Simulation summary

At the v2-sregTM level, copper(I) fluoride in No. 139 shows a net magnetic moment of 0.05 μB/atom. At the PBEsol level, MnFeAl in No. 129 shows a net magnetic moment of 0.58 μB/atom.